Compound, Case, Functional, Remark, Result
bare W(110), "reaction Ta(NtBu)(NMe2)3 → Ta(NtBu)(NMe2)2* + NMe2* (Ta(NtBu)(NMe2)3 = (tert-butylimido)tris(dimethylamido)tantalum) at a full inhibitor layer of aniline (bound by aniline → C6H6N* + ½ H2; 2.7 per nm²), less one molecule per cell,, 1.48 nm² cell, gas at 10 Pa", transition-state theory on optB88-vdW//r2SCAN+rVV10, "not checked against measurements; its electronic state is in doubt; the product can fall back, so it assumes a further step that takes 1 s; with estimated vibrations", "log10 of net reaction events per site per second at 150 °C, disregarding competing reactions -7.5; log10 of net reaction events per site per second at 250 °C, disregarding competing reactions -9.7; log10 of net reaction events per site per second at 350 °C, disregarding competing reactions -11.2"
non-crystalline SiO2 with 4.1 surface OH groups per square nanometer, "TiBr4 adsorbed on a full inhibitor layer of (dimethylamino)trimethylsilane (bound by SiMe3(NMe2) + H* → SiC3H9* + C2H7N; 2.8 per nm²), less one molecule per cell,, 1.45 nm² supercell", ωB97M-V//r2SCAN+rVV10, not checked against measurements; one patch of a glass that a learned potential made; the slab has a lower form, non-dissociative adsorption energy (negative if bound) -0.59 eV
bare ruthenium(10-10), "reaction MoCl5 → MoCl4* + Cl* at a full inhibitor layer of aniline (bound by aniline → C6H6N* + ½ H2; 3.3 per nm²), less one molecule per cell,, 0.92 nm² supercell", r2SCAN+rVV10, "not checked against measurements; its electronic state is in doubt; r2SCAN+rVV10's magnetism here may be an artefact; the inhibitors move aside, over an unknown barrier", energy of the adsorbed products relative to the separated reactants -3.12 eV
non-crystalline HfO2 with 6.7 surface OH groups per square nanometer, "tetraisopropoxohafnium adsorbed on a full inhibitor layer of aniline (bound by aniline + OH* → C6H6N* + H2O; 4.2 per nm²), 1.19 nm² surface unit cell, gas-phase pressure of 10 Pa", transition-state theory on ωB97M-V//r2SCAN+rVV10, not checked against measurements; crowded by its periodic images; one patch of a glass that a learned potential made; with estimated vibrations, "log10 θeq of the intact molecule at 250 °C, neglecting reactions -5.1"
"amorphous MoO3 with 4.1 OH per nm² (a model of molybdenum's native oxide), carrying the product of O-H* + Ru(EtCp)(dmpd) → O-Ru(EtCp)* + Hdmpd", "H2 adsorbed, 1.46 nm² cell, gas at 10 Pa", transition-state theory on rev-vdW-DF2//r2SCAN+rVV10, not checked against measurements; one patch of a glass that a learned potential made; the precursor's own reaction is doubtful, "log10 θeq of the intact molecule at 250 °C, neglecting reactions -7.2"
bare Rh(111), "inhibitor layer of aniline (bound by aniline → C6H6N* + ½ H2), 0.99 nm² cell", r2SCAN+rVV10, this method missed its lab check on layers' densities and losses, reaction energy per newly adsorbed molecule as the surface density rises from 0 to 1 molecules/nm² -2.34 eV
amorphous Al2O3 with 7.2 F per nm², "reaction F* + MoCl5 → Cl* + MoFCl4, 1.11 nm² cell", optB88-vdW//r2SCAN+rVV10, not checked against measurements; one patch of a glass that a learned potential made; other bonds change too; the slab has a lower form, "energy of the adsorbed products relative to the separated reactants -1.46 eV; reaction energy including product desorption, relative to the separated reactants 1.21 eV; energy required to desorb the gaseous product 2.66 eV"
bare Mo(110), "reaction C8H10N* + H2 → PhNMe2 + H* at a full inhibitor layer of N,N-dimethylaniline (bound by PhNMe2 → C8H10N* + ½ H2; 2.0 per nm²), 1.54 nm² cell", optB88-vdW//r2SCAN+rVV10, r2SCAN+rVV10 missed its lab check on layers' densities and losses, "activation energy Ea referenced to the adsorbed state 0.68 eV; transition-state energy referenced to the reactants at infinite separation 0.59 eV; largest Ea from a path minimum 1.76 eV; energy of the adsorbed products relative to the separated reactants -0.51 eV; reaction energy including product desorption, relative to the separated reactants 1.84 eV; energy required to desorb the gaseous product 2.35 eV"
"amorphous Si3N4, surface groups: 4.3 NH2/nm² + 4.3 NH/nm²", "reaction N-H* + Ru(tmm)(CO)3 → N-Ru(CO)3(tmm·H)* (Ru(tmm)(CO)3 = tricarbonyl(trimethylenemethane)ruthenium) at a full inhibitor layer of pinacolborane (bound by HBpin + H* → BC6H12O2* + H2; 1.7 per nm²), 1.16 nm² supercell", rev-vdW-DF2//r2SCAN+rVV10, not checked against measurements; its edge-sharing tetrahedra may be unusually reactive; one patch of a glass that a learned potential made; the slab has a lower form, "transition-state energy referenced to the reactants at infinite separation 0.94 eV; activation energy Ea referenced to the adsorbed state 1.41 eV; transition-state destabilization by the inhibitor (positive if raised), inhibited minus uninhibited surface at their respective best sites 0.55 eV; energy of the adsorbed products relative to the separated reactants 0.48 eV"
"Ge(100)-(2×1), with one H on each dimer atom", "reaction Ge-H* + HfCl4 → Ge-Cl* + HfHCl3, 1.28 nm² cell, gas at 10 Pa", transition-state theory on ωB97M-V//r2SCAN+rVV10, not checked against measurements, "Ea for desorption of the gaseous product (Arrhenius, 250 °C) 0.73 eV; log10 of the rate coefficient for desorption of the gaseous product in s⁻¹ at 250 °C 10.4"
bare copper(111), "hydridodimethylaluminium adsorbed on a full inhibitor layer of butanethiol (bound by BuSH → C4H9S* + ½ H2; 6.1 per nm²), less one molecule per cell,, 1.48 nm² supercell", transition-state theory on optB88-vdW//r2SCAN+rVV10, not checked against measurements; with estimated vibrations, molecular desorption activation energy from the local Arrhenius slope at 250 °C 1.34 eV; common logarithm of k_des in s⁻¹ for the molecularly adsorbed species leaving intact at 150 °C 0.4; common logarithm of k_des in s⁻¹ for the molecularly adsorbed species leaving intact at 250 °C 3.4; common logarithm of k_des in s⁻¹ for the molecularly adsorbed species leaving intact at 350 °C 5.5
"Si(100)-(2×1), with one Cl on each dimer atom versus amorphous SiO2 with 4.1 OH per nm²", "initial uptake of bis(ethylbenzene)molybdenum with no inhibitor, precursor at 10 Pa", transition-state theory on HSE06-D3(BJ)//r2SCAN+rVV10 (no better than guessing on published processes), "r2SCAN+rVV10 missed its lab check on sticking probabilities; first steps on ideal surfaces, not a film's selectivity; one patch of a glass that a learned potential made; the limits are for a further step that takes 1 s or no time; the slab has a lower form; this approach missed its lab check on selectivity; uptake on Cl-terminated Si is rough; uptake on SiO2 is rough", lower bound on log10 of the ratio of the uptake rate on Cl-terminated Si to that on SiO2 at 150 °C -18.0; lower bound on log10 of the ratio of the uptake rate on Cl-terminated Si to that on SiO2 at 250 °C -14.8; lower bound on log10 of the ratio of the uptake rate on Cl-terminated Si to that on SiO2 at 350 °C -12.6; upper bound of log₁₀ of the uptake rate on chlorine-terminated silicon relative to SiO2 at 150 °C -15.6; upper bound of log₁₀ of the uptake rate on chlorine-terminated silicon relative to SiO2 at 250 °C -10.3; upper bound of log₁₀ of the uptake rate on chlorine-terminated silicon relative to SiO2 at 350 °C -6.6
"Si0.5Ge0.5(100), with OH on each dimer's Si and H on its Ge, on alternate sides of the row", "reaction O-H* + HfCl4 → O-HfCl3* + HCl, 1.22 nm² cell", optB88-vdW//r2SCAN+rVV10, not checked against measurements; one random arrangement of the alloy, "energy of the adsorbed products relative to the separated reactants -0.95 eV; reaction energy including product desorption, relative to the separated reactants -0.47 eV; energy required to desorb the gaseous product 0.47 eV"
"bare cubic TaN(100), distorted", "reaction Ru(EtCp)(dmpd) → C14H19Ru* + H* (by C-H scission, on the surface's metal atoms; Ru(EtCp)(dmpd) = (2,4-dimethylpentadienyl)(ethylcyclopentadienyl)ruthenium), 1.54 nm² cell", RPBE//r2SCAN+rVV10, r2SCAN+rVV10 missed its lab check on barriers; a higher saddle may lie on the way; a structure isn't fully relaxed; crowded by its periodic images; its electronic state is in doubt; other bonds change too; the adsorbed molecule has a nearly broken bond; the ideal slab's distortion is peculiar to this cell, activation energy Ea referenced to the adsorbed state 1.06 eV
a-WO3 with 4.1 OH/nm² (W native oxide model), "HfCl4 adsorbed on a full inhibitor layer of trimethoxy(propyl)silane (bound by Si(nPr)(OMe)3 + H* → SiC5H13O2* + CH4O; 2.0 per nm²), 1.46 nm² supercell", r2SCAN+rVV10, one patch of a glass that a learned potential made, "shortest hafnium–oxygen distance, from the molecule to an inhibitor 2.19 angstrom; h(Hf) of the precursor above the uppermost heavy atom of the unperturbed layer -0.7 angstrom; net Bader charge of the adsorbed molecule -0.07 e"
TiN(100) (clean surface), "reaction Mn(EtCp)2 → C14H17Mn* + H* (by C-H scission, on the surface's metal atoms; Mn(EtCp)2 = bis(ethylcyclopentadienyl)manganese), 1.16 nm² supercell", r2SCAN+rVV10, this method missed its lab check on barriers; crowded by its periodic images; the gas's spin state is unsure, transition-state energy referenced to the reactants at infinite separation -1.28 eV
unpassivated (111)-oriented CoSi2 with a terminal Si-Co-Si trilayer, "reaction MoCl5 → MoCl4* + Cl* at a full inhibitor layer of butanethiol (bound by BuSH → C4H9S* + H*; 3.6 per nm²), 1.10 nm² surface unit cell, gas-phase pressure of 10 Pa", transition-state theory on r2SCAN+rVV10, "not checked against measurements; each molecule is taken to wait as the bound ion; from a constrained structure, not a true saddle; the adsorbed precursor is ionized, so this holds only at about one per cell; with estimated vibrations", "Arrhenius activation energy for reaction from the adsorbed state (400 °C) 0.29 eV; log10 of the frequency factor for reaction of the adsorbed molecule in s⁻¹ at 400 °C 11.2; log k (base 10, k in s⁻¹) for the surface reaction from the adsorbed state at 400 °C 9.0; log10 of the forward turnover frequency in s⁻¹ at 400 °C, neglecting the reverse reaction 4.1"
wurtzite CoO(0001) with 5.7 bridging OH per nm² (a model of cobalt's native oxide), "bis(dimethylamino)dimethylsilane adsorbed, 1.40 nm² cell", rev-vdW-DF2//r2SCAN+rVV10, not checked against measurements; includes a rearrangement of the surface; this method nearly closes the oxide's gap, non-dissociative adsorption energy (negative if bound) -0.71 eV
NiAl(110) (clean surface), "reaction Ru(EtCp)2 → C14H17Ru* + H* (by C-H scission; Ru(EtCp)2 = bis(ethylcyclopentadienyl)ruthenium) at a full inhibitor layer of aniline (bound by aniline → C6H6N* + ½ H2; 4.3 per nm²), less one molecule per cell,, 0.92 nm² surface unit cell, gas-phase pressure of 10 Pa", transition-state theory on rev-vdW-DF2//r2SCAN+rVV10, not checked against measurements; with estimated vibrations, common logarithm of the rate coefficient for the reverse process (per second) at 250 °C 1.5; log10 of the probability of reaction per gas-surface collision at 250 °C -15.7
"bare tetragonal W2N(001), of the β-Mo2N type versus amorphous HfO2 with 6.7 OH per nm²", "initial uptake of tetrakis(dimethylamido)hafnium with no inhibitor, precursor partial pressure 10 Pa", transition-state theory on r2SCAN+rVV10 (no better than guessing on published processes), "this method missed its lab check on sticking probabilities; first steps on ideal surfaces, not a film's selectivity; one patch of a glass that a learned potential made; the slab has a lower form; this approach missed its lab check on selectivity; uptake on W2N(001) may be too high", "decades of uptake selectivity, W2N(001) over HfO2, at 150 °C 0.0; decades of uptake selectivity, W2N(001) over HfO2, at 250 °C 0.0; decades of uptake selectivity, W2N(001) over HfO2, at 350 °C 0.0"
"Si(100)-(2×1), with one NH2 and one H on each dimer, and every NH2 on the same side of the row", "reaction N-H* + RuCp2 → N-Ru(C5H5)* + CpH (RuCp2 = bis(cyclopentadienyl)ruthenium), 1.18 nm² cell, gas at 10 Pa", transition-state theory on r2SCAN+rVV10, this method missed its lab check on sticking probabilities; a higher saddle may lie on the way; with estimated vibrations, "Arrhenius activation energy for reaction from the adsorbed state (250 °C) 2.21 eV; log10 of the frequency factor for reaction of the adsorbed molecule in s⁻¹ at 250 °C 13.5; log k (base 10, k in s⁻¹) for the surface reaction from the adsorbed state at 250 °C -7.7; common logarithm of the rate coefficient for the reverse process (per second) at 250 °C 8.6; log10 of the probability of reaction per gas-surface collision at 250 °C -18.7"
"disordered RuO2 layer on Ru(0001), with 3.8 OH per nm² (a model of ruthenium's native oxide)", "reaction [C2H3O2]* + Ru(EtCp)2 → EtCp* + [C2H3O2]Ru(EtCp) (Ru(EtCp)2 = bis(ethylcyclopentadienyl)ruthenium) at a full inhibitor layer of acetic acid (bound by AcOH + OH* → C2H3O2* + H2O; 3.8 per nm²), 1.57 nm² cell, gas at 10 Pa", transition-state theory on r2SCAN+rVV10, not checked against measurements; no saddle was found; one patch of a glass that a learned potential made; the products lie above the transition state; with estimated vibrations, "log10 of net reaction events per site per second at 150 °C, disregarding competing reactions -28.4; log10 of net reaction events per site per second at 250 °C, disregarding competing reactions -22.4; log10 of net reaction events per site per second at 350 °C, disregarding competing reactions -18.3"